First-principles data

* clean Si(100)-p(2×2) asymmetric-dimer surface after addition of 13.5 F/nm², one impact of a neutral 5 eV Cl atom, incident along the normal, aimed at a point 0.1 Å from the highest Si atom, on a line that passes 1.30 Å from F 0.8 Å above the top and 1.50 Å from F 0.6 Å above the top, slab at 0 K: RPBE on r²SCAN geometries (remark: not checked against measurements; one trajectory, not a mean) net reaction energy of the Cl impact, relaxed slab with Cl and all ejecta at rest, against the untouched slab and free projectile -1.79 eV